Computed values

At the r2SCAN, for the best-conducting or the mean polarisation level, Nb3W2Mo4 in P-3m1 (remark: above a zero of ε1 at 2.30 eV that is too damped to count) shows an Epl of the lowest plasmon mode (best-conducting or average polarization) of 11.04 eV.
At the HSE06 level, ordered In1.5Al0.5O3 in R3, No. 146 shows a theoretical smallest direct band-gap energy Eg,dir of 3.49 eV.
At the r2SCAN level, LaCdAsO in P4/nmm, No. 129 shows a theoretical E_gap of 1.6 eV.
At the r2SCAN level, Zn2SnSiN4 in Pmn21 shows a lattice thermal conductivity κa at room temperature from r2SCAN BTE calculations of 40.21 W m-1 K-1, a BTE-calculated b-direction phonon thermal conductivity κph at room temperature in r2SCAN of 33.26 W m-1 K-1, a lattice thermal conductivity along the c axis at room temperature (BTE, r2SCAN) of 42.03 W m-1 K-1, a Λ50 at room temperature (phonon BTE, r2SCAN) of 395.6 nm, an isotopically pure average lattice thermal conductivity at room temperature (r2SCAN, BTE) of 41.68 W m-1 K-1 and a proportion of heat-carrying phonon scattering due to four-phonon interactions in an r2SCAN BTE calculation at room temperature of 3.7 %.